Calculations on cesium copper zirconium fluoride (Cs2Cu3ZrF12) (space group #166) with r2SCAN meta-GGA yield a bulk elastic modulus of 39 GPa.

Calculations on intermetallic TiPd2Au2 (space group #12) with r2SCAN meta-GGA yield an average Bader charge of Ti of 1.61 e, an average Bader charge of Pd of -0.32 e and an average Bader charge of Au of -0.49 e.

With r²SCAN shifted to the HSE06 gap with spin–orbit coupling, we obtain for ThPaSbN2 (space group #107) a real part of the refractive index at 589 nm with the electric field perpendicular to c of 3.85 and a RI at 589 nm (along c) of 4.12.

With r2SCAN meta-GGA, we obtain for gallium chromium selenide (GaCr5Se8) (space group #216) (remark: metallic, and in good metals electrons carry most of the heat) a bulk/shear modulus ratio of 2.37, a speed of sound (longitudinal) of 4.71 km/s, a v_t of 2.44 km/s, a Debye velocity of 2.74 km/s, a Θ_D of 294 K and a minimum lattice thermal conductivity κ_min of 0.69 W/m·K.

With r2SCAN meta-GGA, we obtain for intermetallic BaIr2In2 (space group #139) a mean imaginary dielectric constant ε₂ due to interband transitions at wavelengths of 800 to 2500 nm of 22.

Calculations on SrCaLaSbO6 (space group #2) with r²SCAN shifted to the HSE06 gap yield a principal refractive index at 589 nm (axis inclined 11° to c) of 1.90, a principal refractive index at 589 nm (43° from a) of 1.92 and a n (λ = 589 nm, E at 42° to b) of 1.93.

Calculations on intermetallic Ti2NbBi (space group #123) with r2SCAN meta-GGA yield a ρλ figure of merit along the worst transport axis of 15.2 ×10⁻¹⁶ Ω m².

With r²SCAN+rVV10 shifted to the HSE06 gap, we obtain for plutonium tin bromide (PuSnBr5) (space group #11) a n(0) of 2.06, a high-frequency dielectric constant of 4.23, an optical constant n at 589 nm of 2.12, a long-wavelength birefringence of 0.087, a double refraction for 589 nm light of 0.108 and an Abbe number of 19.